With PBEsol, we obtain for Fe6NiPtN2 (Fm-3m, cubic) an energy of mixing from Fe3PtN and Fe3NiN in the Pm-3m structure of 3.995 meV/atom, a transverse speed of sound in a polycrystal of 3.279 km/s and an elastic Debye temperature of 495.4 K.